Simulation summary

| formula | symmetry | theory | remark | maximum zone-center phonon frequency (no LO-TO splitting) [1/cm] |
|---|---|---|---|---|
| GeCP2H5I3 | Amm2 | PET-OMAD-S (machine-learned potential) | doubtful: it relaxed to a cell whose proportions differ from the given one's by over 8%; without LO-TO splitting | 3058 |
| intermetallic RuCu<sub>2</sub>Al<sub>6</sub> | I4/mmm, #139 | PET-OMAD-S (machine-learned potential) | without LO-TO splitting | 318 |